Crystal & Space group & Functional & Remark & Excess enthalpy over a mechanical mixture of I4/mmm K₂MnCl₄Br₂ and I4/mmm Cs₂MnCl₄Br₂ [meV atom⁻¹] \\
\hline
CsKMnCl4Br2 & I-4m2 & LDA & doubtful: it includes the strain energy of another functional's geometry & 8.045 \\